DFT results

[PET-MAD (a learned potential)] (112̄4) GB in Ru with O inserted in interstice 1: GB segregation energy E_seg per defect = -0.97 eV, γ_GB = 1.21 J/m^2, excess volume per unit grain boundary area = 0.418 Å
[r²SCAN] oxygen on -2%-strained Re_ML/Os/Pd(111) (remark: may be unconverged): adsorbate-induced work function change at 1/4 ML = 0.16 eV
[the mean of r²SCAN and BEEF-vdW] O adsorbed on monolayer W on Ru(0001) under +1% strain: adsorption energy E_ads of O at 1/4 monolayer = -4.26 eV, adsorbate-induced work function change at 1/4 ML = -0.12 eV, energy cost of switching the first and second atomic layers with O on the surface = 0.41 eV/atom
[the mean of r²SCAN and BEEF-vdW] O/Os/Ru/Os(0001) at +5% strain: adsorption energy E_ads of O at 1/4 monolayer = -3.01 eV, incremental adsorption energy of O from 1/4 to 1/2 ML coverage = -2.34 eV, oxygen adsorption energy for the coverage step from 1/2 to 1 ML = -1.83 eV, adsorbate-induced work function change at 1/4 ML = 0.02 eV, vertical vibrational frequency of oxygen at a coverage of 1/4 monolayer = 435 cm-1, energy cost of switching the first and second atomic layers with O on the surface = -0.17 eV/atom
[the mean of r²SCAN and BEEF-vdW] O adlayer on a monolayer Al film on the Cu(111) substrate (remark: a layer is far from its own lattice): adsorption energy E_ads of O at 1/4 monolayer = -4.01 eV, incremental adsorption energy of O from 1/4 to 1/2 ML coverage = -3.80 eV, oxygen adsorption energy for the coverage step from 1/2 to 1 ML = -3.69 eV, adsorbate-induced work function change at 1/4 ML = 0.33 eV, vertical vibrational frequency of oxygen at a coverage of 1/4 monolayer = 491 cm-1, energy cost of switching the first and second atomic layers with O on the surface = 1.6 eV/atom
[PET-MAD (a learned potential)] carbon diffusion via the O–Si⁴⁺–O path around site 2 (∠Si–O–Si = 123° and 135°) in model B of the +4.0%-strained Si(001)/SiO₂ interface: ΔE_f referenced to the same atom in the Si crystal = 3.13 eV, E_final − E_initial for the jump = -0.275 eV
[HSE06 (unrelaxed)] sample 11 of the Si/amorphous Ti₀.₅₀Si₀.₅₀ junction with Si replaced by Sn at site 1 of the film (neighbour shell of 6 Ti and 2 Si): E_seg (bulk → site) = 0.557 eV, ΔΦ_Bn = 0.00667 eV
[HSE06] As hopping along Si²⁺-O-Si⁴⁺ at a Si(111)/SiO2 interface, model A (across 5: Si-O-Si 130°) at +0.4% strain: ΔE_f referenced to the same atom in the Si crystal = 2.71 eV, E_final − E_initial for the jump = -0.117 eV, migration energy barrier = 0.919 eV